According to DFT-r2SCAN, the hcp Ru(0001) / fluorite PtAl2(110) junction (bottom layer first, 15 lower to 4 upper surface cells, strain at most 1.5%, close-packed rows parallel) (remark: an idealized interface; a lower structure may exist) has an interlayer spacing (between the lower Ru and the upper PtAl2) of 2.21 Å, a shortest Ru-Al distance (between the lower Ru and the upper PtAl2) of 2.50 Å and a shortest Ru-Pt distance (between the lower Ru and the upper PtAl2) of 2.74 Å.
According to r²SCAN on HSE06 geometries, a vacancy–titanium defect pair (V_Si–Ti_Si) in 4H-SiC (space group P63mc) (4H host, -2 charge state, spin-1 center at hexagonal and quasi-cubic Si sites, symmetry close to Cs) (remark: such values missed their lab check; not corrected for spin contamination; values under 150 MHz may be the supercell's) has a zero-field splitting D (spin-spin part only) of 2066 MHz and a size of the zero-field splitting E (spin-spin part only) of 19 MHz.
At the rev-vdW-DF2 level, an adlayer of WCp on W(110) (surface cell area 1.78 nm²) (remark: not checked against measurements) shows a mean formation energy per adsorbate (0.6 per nm², against W(s), CH4(g) and H2(g)) of 4.82 eV, a mean formation energy per adsorbate (1.7 per nm², against W(s), CH4(g) and H2(g)) of 4.33 eV, a mean formation energy per adsorbate (2.2 per nm², against W(s), CH4(g) and H2(g)) of 4.42 eV, a mean formation energy per adsorbate (2.8 per nm², against W(s), CH4(g) and H2(g)) of 4.45 eV, a mean formation energy per adsorbate (3.4 per nm², against W(s), CH4(g) and H2(g)) of 4.49 eV and a mean formation energy per adsorbate (3.9 per nm², against W(s), CH4(g) and H2(g)) of 4.69 eV.
According to RPBE//rev-vdW-DF2, the surface reaction CH3CH2C(a) → CH3CHC(a) + H(a) on the N termination of ε-TaN(10-11) (remark: not checked against measurements) has a reaction energy (each species adsorbed separately) of -0.40 eV.
At the DFT-r2SCAN level, B on Ga's site next to Zn on Ga's site in wurtzite GaN (space group P63mc) (charge -1, C1 symmetry, local vibrational mode: the 3rd highest of 8) (remark: may lie within the host's longitudinal optical band) shows a harmonic wavenumber of 751 cm-1 and a harmonic wavenumber (¹⁰B in place of ¹¹B at the defect's B) of 762 cm-1.
At the r²SCAN+rVV10 level, the reaction Si3H8(g) → SiH(SiH3)2* + H* (dissociative adsorption; SiH(SiH3)2 goes to the Ge atom and H to the Si atom) at the two atoms of one dimer (bare Si and bare Ge) on otherwise H-covered Si(001)-2×1 (2.36 nm² cell) (remark: this method missed its lab check on barriers) shows an activation barrier (from the adsorbed state) of 0.29 eV, a transition-state energy (relative to the separated reactants) of -0.33 eV, a reverse barrier of 2.09 eV and an overall barrier (largest rise from any state to a later one) of 0.29 eV.
According to HSE06-D3(BJ)//r²SCAN+rVV10, the reaction GeH2(g) → GeH2* (addition to dangling bonds; the Ge atom bridges the two sites) at two neighbouring rebonded atoms at a step's foot (bare Si and bare Si) on stepped Si(001)-(2×1) with rebonded SB steps, H-terminated except at the reaction site (4.73 nm² surface cell) (remark: not checked against measurements) has a reaction energy (from the separated reactants to the product) of -3.54 eV.
At the RPBE//rev-vdW-DF2 level, an adlayer of IrCp on Ir(211) (surface cell area 1.09 nm²) (remark: not checked against measurements; a forced packing, past saturation) shows a mean formation energy per adsorbate (5.5 per nm², against Ir(s), CH4(g) and H2(g)) of 8.13 eV.
According to BEEF-vdW + harmonic transition-state theory on rescaled rev-vdW-DF2 geometries and vibrations, O diffusion toward the bulk at the Cu(100) surface (1.7 O atoms per nm², from the lowest-energy adsorption site to the lowest-energy subsurface site at depth ≤ 2.15 Å) has a log10 of the rate constant in s⁻¹ (200 °C) of -10.3, a log10 of the rate constant in s⁻¹ (300 °C) of -6.3 and a log10 of the rate constant in s⁻¹ (400 °C) of -3.4.
At the ωB97M-V/SMD//B3LYP-D4 level, the first intermediate of Si–N bond scission in Si(CH3)(NH2)2-NHSiH3 (SiCN cluster model) by aqueous HF2⁻ (3 further explicit waters, etchant at 1 mol/L, associative path; at this point: adduct) shows a Si-N Wiberg bond order (bond to the leaving group) of 0.76, an intrinsic atomic orbital charge on the central Si of 1.71 e, an intrinsic atomic orbital charge on the leaving N of -1.18 e and a Si-F Wiberg bond order (new bond) of 0.45.
According to ωB97M-V//ωB97X-D3(BJ), the gas-phase dissociation c-C3F6O⁻ (rearranged) → C2F3O⁻ (SMILES F[C]1OC1(F)F) + CF3 (parent molecule: hexafluoropropylene oxide) (remark: not checked against measurements) has a dissociation energy at 0 K of 3.60 eV.
According to r²SCAN on HSE06 geometries, the tungsten interstitial (W_i) in monoclinic HfO2 (charge +3, spin 1/2, about C1 symmetry, nucleus: O with 1 W at 2.05 Å and 4 Hf at 2.13 to 2.51 Å, 2.05 Å from the atom with the most spin) (remark: in a test radical the isotropic part was over 25% off the all-electron value) has an isotropic ¹⁷O hyperfine coupling a of -9.36 MHz and an axial ¹⁷O hyperfine coupling b (A∥ = a + 2b) of -5.39 MHz.
At the ωB97X-D3(BJ) level, the insertion channel of the gas-phase SiH2 + TaBr5 reaction leading to Ta(SiH2Br)Br4 (remark: the bond is only partly broken in the product) shows a Hirshfeld charge on the Ta in the product of 0.36 e and a Hirshfeld charge on the Si in the product of 0.17 e.
At the r²SCAN+rVV10//rev-vdW-DF2 level, AlCpCl adsorbed on Al-terminated Al3Ta(110) (remark: the same calculation in rev-vdW-DF2 missed its lab check) shows a formation energy (against Al(s), CH4(g), HCl(g) and H2(g)) of 3.95 eV.
At the r²SCAN ΔSCF on HSE06 geometries level, an O atom (bonded to 2 Si at 1.64 to 1.65 Å with an angle of 144°; 1.6 Å from the defect's centre; at the Si/SiO2 interface at the channel's lower face) at a Si dangling bond (backed by two Si and one O) (charge 0; spin moment 1 μB; 0.5 Å into the Si from the Si/SiO2 interface at the channel's lower face) in a stack of Al-incorporated HfO2/SiO2 on Si(001) (remark: atoms' shifts narrowly missed their lab check; one small model of the interface; the mean of any spin-split line) shows a core-level O 1s binding-energy shift (relative to the mean line inside the amorphous SiO2 on the channel's upper face without the defect) of -1.00 eV.
According to HSE06 on r²SCAN geometries, a Zn atom (with a share of the trapped electrons; neighbours O at 1.94, 1.94 and 2.03 Å; nearest metal In at 2.68 Å; 1.68 Å from the defect) at an O vacancy (charge 0; the missing O was bonded to 1 In and 4 Zn; nearest metals Zn at 1.7 Å, Zn at 1.7 Å, In at 2.3 Å, Zn at 2.3 Å and Zn at 2.4 Å) in amorphous In-Zn-O with In:Zn = 1:5 (remark: such values missed their lab check; a learned potential made the glass; it may ionize in a larger cell; the sign means little, as η is near 1) has a quadrupole coupling C_Q of ⁶⁷Zn of -17.1 MHz and a field-gradient asymmetry η of 0.99.
At the RPBE//rev-vdW-DF2 level, CH on CHC-precovered Rh(111) (3.0 CHC/nm²) (surface cell area 1.01 nm²) (remark: the same calculation in rev-vdW-DF2 missed its lab check on clean surfaces) shows a formation energy (against CH4(g) and H2(g)) of 1.03 eV and a change in adsorption energy from the clean surface (positive if weaker) of 0.02 eV.
At the dielectric-dependent range-separated hybrid r²SCAN level, an adatom of H on free-standing monolayer MoS2 (2H) under 2% biaxial tension (remark: a charge is only barely stable) shows a most stable charge with Fermi level in mid gap of 1 e, a highest stable charge of 1 e and a lowest stable charge of -1 e.
At the rev-vdW-DF2 level, AlBr* + H* → Al* + HBr* on the Mo(321) surface (remark: this method missed its lab check; only an estimate, as no saddle converged) shows an activation barrier from the separately adsorbed reactants of 2.33 eV.
According to DFT-r2SCAN, magnesium and titanium co-doped GaN, rocksalt phase, at 25% and 25% of the cation sites, respectively (cell and ions relaxed to zero stress, single Ga24Mg12Ti12N48 SQS cell) (remark: the same calculation in r2SCAN+rVV10 missed its lab check) has an energy relative to the wurtzite phase of 303.3 meV per formula unit.
According to r²SCAN+rVV10//rev-vdW-DF2, the elementary step SiHF3* → SiF3* + H* over the silicon-terminated (021) facet of C49-phase TiSi2 (axis convention a < c < b) (remark: not checked against measurements) has a reaction energy (each species adsorbed separately) of -0.95 eV.
At the harmonic transition-state theory on optB88-vdW//rev-vdW-DF2 level, cleavage of iodine from surface-bound TaI5, with TaI4 and I both staying adsorbed, on TaSi2(10-12) terminated by silicon (remark: the same calculation in rev-vdW-DF2 missed its lab check on barriers; the saddle has no imaginary mode on a rigid slab; the saddle is mainly another motion than the bond's breaking; further bonds break past the saddle) shows a log10 of the forward rate constant in s⁻¹ (200 °C) of 11.4, a log10 of the forward rate constant in s⁻¹ (300 °C) of 11.6, a log10 of the forward rate constant in s⁻¹ (400 °C) of 11.8 and a log10 of the reaction probability per collision from the gas (300 °C) of 0.0.
According to rev-vdW-DF2//r²SCAN+rVV10, the reaction In* + 3 F* + TMEDA(g) → In vacancy + InF3(TMEDA)(g) (TMEDA = tetramethylethylenediamine) at a top In atom (originally bonded to 6 F) on InF3 (01-12) surface (1.17 nm² surface cell) (remark: not checked against measurements) has an overall reaction energy per atom removed of 2.08 eV.
At the DFT-r2SCAN level, an O atom (of a hydroxyl; neighbours Ga at 1.84 Å (which has 4 O), In at 2.12 Å (5 O); H at 1.018 Å; 1.02 Å from the defect) at interstitial H (charge -1; as a hydroxyl; nearest metals Ga at 2.4 Å, Zn at 2.5 Å, In at 2.6 Å, Zn at 2.7 Å and Ga at 3.1 Å) in amorphous mixed oxide of indium, gallium and zinc in the atomic proportions 2:1:1 (remark: such values missed their lab check; a learned potential made the glass; metals trap two of the electrons, and in HSE06 such forms are almost never as stable as charge +1; includes a lasting rearrangement of the glass) shows a quadrupole coupling C_Q of ¹⁷O of 5.37 MHz and a field-gradient asymmetry η of 0.34.